1. Sn6In12Mg in No. 148: DFT-r2SCAN energy above hull 91 meV/atom
2. Ba5Ge2As in No. 140: DFT-r2SCAN energy above hull 34 meV/atom, cohesive energy 3.44 eV/atom
3. BiRb2F6 in No. 14: DFT-r2SCAN energy above hull 64 meV/atom, cohesive energy 3.62 eV/atom, density 4.47 g/cm³, formation energy with spin-orbit coupling -2.548 eV/atom
4. UMgNa2Se4 in No. 10: r2SCAN+rVV10 energy above hull 16 meV/atom
5. InCs6S4 in No. 186: r2SCAN+rVV10 energy above hull 30 meV/atom, cohesive energy 3.01 eV/atom, density 4.06 g/cm³
6. PuI2Br in No. 71: r2SCAN+rVV10 energy above hull 51 meV/atom
7. Zn3FeLa4 in No. 123: DFT-r2SCAN energy above hull 103 meV/atom, states at Fermi level 0.91 per eV per atom, unenhanced Sommerfeld coefficient 17.12 mJ/(mol K²)
8. CsCl-type ZnSm: DFT-r2SCAN energy above hull 0.0 meV/atom
9. Mn5ZnGa2 in I4/mmm: DFT-r2SCAN energy above hull 45 meV/atom
10. In5CrY in No. 123: DFT-r2SCAN energy above hull 15 meV/atom
11. Ca5P3 in I4/mcm: r2SCAN+rVV10 energy above hull 53 meV/atom, cohesive energy 3.94 eV/atom, density 2.47 g/cm³
12. Nb6LuCl18 in No. 148: r2SCAN+rVV10 energy above hull 0.0 meV/atom, cohesive energy 4.54 eV/atom
13. In12Ga3Sn in Pmmm: DFT-r2SCAN energy above hull 75 meV/atom
14. SnIn4 in No. 12: DFT-r2SCAN energy above hull 60 meV/atom
15. BiLiRbF6 in No. 163: DFT-r2SCAN energy above hull 87 meV/atom, cohesive energy 3.71 eV/atom, density 4.23 g/cm³, formation energy with spin-orbit coupling -2.549 eV/atom
16. Al3V2Ti4N3 in No. 15: DFT-r2SCAN energy above hull 45 meV/atom